{"formula": "Ga3InTe3Se", "sg": "#156", "case": "Hg-on-Ga substitution (site 1 of 3), 1 in every 12 substituted", "xc": "rev-vdW-DF2", "remark": "doubtful", "substitutional energy [eV]": 0.99}
{"formula": "modified-fluorite ruthenia", "case": "Cu-on-Ru substitution, 1 in every 8 substituted", "xc": "DFT-LDA", "remark": "doubtful: it includes the strain energy of another functional's geometry", "substitutional energy [eV]": 2.12}